Simulation summary

A surface In atom (bonded to 5 O, and to O of the adsorbate; 1.2 Å below the adsorbate-free surface's top heavy atom; one of 2 alike) beside intact adsorbed hexafluoroacetylacetone (enol) on clean bixbyite In₂O₃(111) surface (coverage = 0.56/nm2) was studied in r2SCAN ΔSCF on r2SCAN+rVV10 geometries (remark: its lab check passed, but had no case like this), where its In 3d5/2 chemical shift referenced to the substrate's own In 3d5/2 line equals 0.14 eV, its initial-state contribution to the substrate-referenced indium 3d5/2 binding-energy shift equals 0.05 eV and its In 3d5/2 XPS shift due to final-state effects, measured from the substrate's own peak equals 0.09 eV.